Simulation summary

rev-vdW-DF2 run on α-cristobalite SiO2(101) with 4.9 single silanols per nm², band of the Hf-N stretch of N bonded to two C and Hf (mixed with the rock of CH3 bonded to N; one mode per cell) at the reacting site after the step O-H* + HfCp(NMe2)3 → O-Hf(C5H5)(NMe2)2* + HNMe2, 1.6 nm² cell (remark: the product may have lower forms) finished: average length of the stretching bonds = 2.021 Å
harmonic transition-state theory on RPBE//rev-vdW-DF2 run on the reaction CH3C(O)NCH* + O* → CH3C(O)NC* + OH* on Ru(0001) finished: log10 k_fwd (s⁻¹ per site, unit coverages) at 200 °C = -2.2, log10 k_fwd (s⁻¹ per site, unit coverages) at 300 °C = 0.7, log10 k_fwd (s⁻¹ per site, unit coverages) at 400 °C = 2.7, base-10 logarithm of the per-site reverse rate constant in s⁻¹ at 300 °C and unit coverages = 1.6
HSE06 ΔSCF on r²SCAN+rVV10 geometries run on (2×1)-reconstructed Si(100) surface with one Si–OH and one Si–H per dimer, all Si–OH on the same side of the row, C atom (bonded to 3 H and C; one of 2 alike) of intact adsorbed AlMe2(OiPr), adsorbed at an areal density of 0.85/nm² (remark: not checked against measurements) finished: chemical shift of the C 1s binding energy against C with 3 H and one C as neighbours in the free AlMe2(OiPr) molecule = -1.31 eV
HSE06 on r²SCAN geometries run on amorphous In-Ga-Zn-O (In:Ga:Zn = 1:4:1), In atom (bonded to 5 O at 2.03 to 2.27 Å) (the higher in coupling of 2 such), melt-quench model no. 2, without defects (remark: such values missed their lab check, which had only other elements; a learned potential made the glass) finished: indium-115 quadrupolar coupling C_Q = -283 MHz
HSE06 run on wurtzite zinc oxide in P63mc, substitutional Pt impurity at the Zn site (Pt_Zn) finished: shortest Pt–O separation, defect charge -1 = 2.02 Å, magnitude of the Pt displacement from its lattice site for defect charge -1 = 0.81 Å
PBEsol run on clean RuO2(110) surface with an adsorbed Ru_2 cluster, most stable isomer lying flat on the surface (remark: the slab's magnetism may be an artefact) finished: shortest Ru-Ru distance in the cluster = 2.41 Å, d_min(O_surf) = 1.90 Å, cluster charge by Bader (QTAIM) partitioning = 1.31 e, cluster-projected net spin moment, Hirshfeld scheme = 0.0 μ_B, energy to detach the cluster from the support with its shape held frozen (positive if bound) = 7.10 eV
rev-vdW-DF2//r²SCAN+rVV10 run on Br adsorbed on clean Mo(110), coverage 4.8 nm⁻², reaction 1/2 Br2(g) → Br(surface), surface unit cell of 0.84 nm² (remark: r2SCAN+rVV10 missed its lab check) finished: mean ΔE_rxn from zero up to this coverage = -2.82 eV, mean differential reaction energy over the coverage step from 3.6 per nm² to this coverage = -2.78 eV
rev-vdW-DF2//r²SCAN+rVV10 run on OH-terminated amorphous Al2O3 (7.2 OH nm⁻²), reaction O-[C3H7Cl2Si]* + MoO2Cl2 → O-MoOCl2(O[C3H7Cl2Si])* at a full inhibitor layer of trichloro(propyl)silane (bound by Si(nPr)Cl3 + H* → SiC3H7Cl2* + HCl; 2.7 per nm²), less one molecule per cell,, 1.11 nm² surface unit cell (remark: not checked against measurements; one patch of a glass that a learned potential made; the slab has a lower form) finished: reaction energy from the separated reactants to the adsorbed products = -0.70 eV